DFT results

With r²SCAN molecular dynamics, we obtain for the recoil ejection of Cl from the surface of siloxane-reconstructed bare α-quartz SiO₂(0001) after addition of HCl at 0.7 nm⁻² (6.191 eV Cl recoil perpendicular to and away from the surface, outermost site, 1 Cl–Si surface bond, cell area 1.44 nm², 0 K, one run) an E_kin,⊥ of the Cl atom at 10.3 fs of 4.70 eV, an E_kin,⊥ of the Cl atom at 20.8 fs of 3.06 eV, an E_kin,⊥ of the Cl atom at 34.3 fs of 1.73 eV, an E_kin,⊥ of the Cl atom at 52.3 fs of 1.04 eV, an E_kin,⊥ of the Cl atom at 76.3 fs of 0.65 eV and an E_kin,⊥ of the Cl atom at 104.8 fs of 0.47 eV.